First-principles data

the reaction HCl* → Cl* + H* on Rh(100)
functional: harmonic transition-state theory on optB88-vdW//rev-vdW-DF2
remark: the same calculation in rev-vdW-DF2 missed its lab check on barriers; no saddle, as the path falls straight to the products; a reactant or product has no intact minimum
log10 of the backward rate constant in s⁻¹ (300 °C, per site at unit coverages): -0.5

reaction SiH2I2* → SiHI2* + H* on Si-terminated CoSi2(111) precovered with 2.7 Me-amd per nm², 1.49 nm² cell, Me-amd: N,N'-dimethylacetamidinate
functional: harmonic transition-state theory on RPBE//rev-vdW-DF2
remark: the layer rearranges into a lower form than its reference; the layer rearranges into a higher form than its reference, and a lower one may exist; the layer has a lower arrangement that the search missed; the barrier may be too low, as DFT didn't follow the whole path
log10 of the backward rate constant in s⁻¹ (300 °C, per site at unit coverages): 3.9

reaction Al(CH3)3* → Al(CH3)2* + CH3* on Al/Co-terminated CoAl(110) precovered with 3.3 PF3 per nm², A = 0.91 nm²
functional: harmonic transition-state theory on optB88-vdW//rev-vdW-DF2
remark: the same calculation in rev-vdW-DF2 missed its lab check on clean surfaces' barriers; an adsorbed state may be short-lived; no saddle, as the path falls straight to the products; DFT didn't follow the whole path
log10 of the backward rate constant in s⁻¹ (300 °C, per site at unit coverages): 0.6

O loss from WOF* to give WF* and O* on the Si-terminated (112) facet of tetragonal-phase WSi2 already covered by 9.6 O adatoms per nm², A = 1.24 nm²
functional: harmonic transition-state theory on rev-vdW-DF2
remark: this method missed its lab check on clean surfaces' barriers; the surface itself rearranges; the layer rearranges into a lower form than its reference; an adsorbed state may be short-lived; the layer has a lower arrangement that the search missed; the barrier may be too high, as the path starts above the reactants' lowest state; the saddle has no imaginary mode on a rigid slab; the layer rearranges into a higher form than its reference, and a lower one may exist; the search may have missed a lower arrangement of the layer; may include a further rebuilding of the surface; the barrier may be too low, as DFT didn't follow the whole path
log10 of the backward rate constant in s⁻¹ (300 °C, per site at unit coverages): -4.9

elementary step HCOOH* → HCO* + OH* over Ru(10-15) at an (EtCp) precoverage of 1.8 per nm², A = 1.69 nm²
functional: harmonic transition-state theory on rev-vdW-DF2
remark: this method missed its lab check on clean surfaces' barriers
log10 of the backward rate constant in s⁻¹ (300 °C, per site at unit coverages): 1.3

reaction Al(CH3)(Cp)* → Al(CH3)* + (Cp)* on Al-terminated NiAl(100)
functional: harmonic transition-state theory on rev-vdW-DF2
remark: this method missed its lab check on barriers; no saddle, as the path falls straight to the products
log10 of the backward rate constant in s⁻¹ (300 °C, per site at unit coverages): 2.0

cleavage of adsorbed Ti(CH3)Cl2 into adsorbed Ti(CH3)Cl and one Cl adatom on the Si-terminated (021) face of TiSi2 in the C49 structure (lattice constants ordered a < c < b)
functional: harmonic transition-state theory on rev-vdW-DF2
remark: this method missed its lab check on barriers; the saddle has no imaginary mode on a rigid slab; the barrier may be far too high, as the path may not begin at the reactant's lowest pose; the saddle is mainly another motion than the bond's breaking
log10 of the backward rate constant in s⁻¹ (300 °C, per site at unit coverages): 4.4

the reaction MoCl5* → MoCl4* + Cl* on Mo(321) precovered with 7.2 Cl per nm², 1.11 nm² cell
functional: harmonic transition-state theory on rev-vdW-DF2
remark: this method missed its lab check on clean surfaces' barriers; the layer rearranges into a higher form than its reference, and a lower one may exist; an adsorbed state may be short-lived; it may split as it lands; the barrier may be too high, as the path starts above the reactants' lowest state; no saddle was found on the path
log10 of the backward rate constant in s⁻¹ (300 °C, per site at unit coverages): -6.6

reaction Si2H6* → 2 SiH3* on Ni-terminated δ-Ni2Si(100) (axes b < a < c) precovered with 2.9 PF3 per nm², A = 1.05 nm²
functional: harmonic transition-state theory on optB88-vdW//rev-vdW-DF2
remark: the same calculation in rev-vdW-DF2 missed its lab check on clean surfaces' barriers; the layer rearranges into a higher form than its reference, and a lower one may exist; the barrier may be too high, as the path starts above the reactants' lowest state; the saddle has no imaginary mode on a rigid slab; the barrier may be too low, as DFT didn't follow the whole path; an earlier saddle may be higher
log10 of the backward rate constant in s⁻¹ (300 °C, per site at unit coverages): 1.6

Al(CH3CH(CH2)CH3)3* + ZrI4* → Al(CH3CH(CH2)CH3)3I* + ZrI3* on Al-terminated D0_23 ZrAl3(110)
functional: harmonic transition-state theory on optB88-vdW//rev-vdW-DF2
remark: the same calculation in rev-vdW-DF2 missed its lab check on barriers; an adsorbate has partly split; only an estimate, as no saddle converged; a reactant or product has no intact minimum
log10 of the backward rate constant in s⁻¹ (300 °C, per site at unit coverages): 6.3

reaction SiH4* + F* → SiH3* + HF* on Si-terminated PtSi(011) (axes b < a < c) precovered with 5.1 F per nm², A = 1.58 nm²
functional: harmonic transition-state theory on RPBE//rev-vdW-DF2
remark: the barrier may be too high, as the path starts above the reactants' lowest state
log10 of the backward rate constant in s⁻¹ (300 °C, per site at unit coverages): -2.2

surface reaction SiH2Cl2* → SiH2Cl* + Cl* over Si-terminated Mo3Si(110) with a preadsorbed Cl density of 8.9 per nm², A = 1.35 nm²
functional: harmonic transition-state theory on rev-vdW-DF2
remark: this method missed its lab check on clean surfaces' barriers; the layer rearranges into a higher form than its reference, and a lower one may exist; DFT didn't follow the whole path
log10 of the backward rate constant in s⁻¹ (300 °C, per site at unit coverages): 4.1
log10 of the reaction probability per collision from the gas (300 °C, if the layer doesn't block it): -28.4